crystal & symmetry & case & functional & result \\
\hline
PtTa2S4Se2 & C2/m & - & HISS & average DOS within approximately ±0.2 eV of the Fermi level 0.087 states/eV per atom \\
Al5 Ta1 Ti2 & Pmmm, orthorhombic & - & MS-B86bl & average DOS within approximately ±0.2 eV of the Fermi level 0.401 states/eV per atom \\
Ag2 Ga4 Hg1 Y2 Zn1 & C222, orthorhombic & - & HISS & average DOS within approximately ±0.2 eV of the Fermi level 0.275 states/eV per atom \\
Al1 Ti2 & P6$_3$/mmc, hexagonal & using the Ti$_2$Sn cell parameters & rMS-RPBEl & average DOS within approximately ±0.2 eV of the Fermi level 1.272 states/eV per atom \\
Co2 Hf1 Si2 & I4/mmm, tetragonal & under biaxial strain of -1.5% in the (100) plane & DFT-r2SCAN & average DOS within approximately ±0.2 eV of the Fermi level 0.442 states/eV per atom; direction-averaged Drude plasma frequency 4.544 eV; directionally averaged resistivity–mean free path product 12.71 10⁻¹⁶ Ω m²; energy relative to the unstrained structure 7.278 meV/atom; mean in-plane stress σ$_∥$ (positive = tensile) -6.070 GPa \\
CaCu2P2 & I4/mmm & - & PBEsol+SOC & average DOS within approximately ±0.2 eV of the Fermi level 0.328 states/eV per atom \\
La2 Ni1 Sb1 & Amm2, orthorhombic & using the Sc$_2$NiSb cell parameters & r2SCAN+rVV10 & average DOS within approximately ±0.2 eV of the Fermi level 0.674 states/eV per atom; mean magnitude of the group velocity on the Fermi surface 3.939 10⁵ m/s \\
Ni6 Sb1 Ta1 & Cmmm, orthorhombic & using the Ni$_6$BiSb cell parameters & DFT-r2SCAN & average DOS within approximately ±0.2 eV of the Fermi level 0.579 states/eV per atom \\